Simulation summary

r2SCAN+rVV10 gives a 3-layer stack of MoS2 in AbA BcB CaC stacking (sites lettered from the bottom, anions in capitals, in an applied vertical field D/ε0, positive upward, atoms held fixed, steps are vacuum above minus below, without the applied field's own drop) (remark: not checked against measurements) a Δφ (D/ε0 = 2 V/nm) of 2969.0 mV.